Calculated properties

| Formula | Symmetry | Theory | Remark | E_mix (ref. Pb₄Se₃Te and Pb₄S₃Te, both Cmmm) [meV atom⁻¹] |
|---|---|---|---|---|
| Pb₄SeS₂Te | Cmmm | LDA | doubtful: the cell and its end members may not have kept one structure | 19.77 |